{"formula": "dication [CrF(H2O)5]²⁺ in water", "case": "S = 3/2 state in an octahedral environment", "xc": "B3LYP-D4/C-PCM with 12 explicit outer waters", "mean bond length from Cr to F [Å]": 1.871, "mean bond length from Cr to water [Å]": 2.014, "number of hydrogen bonds donated to the outer waters": 10, "number of hydrogen bonds accepted from the outer waters": 3}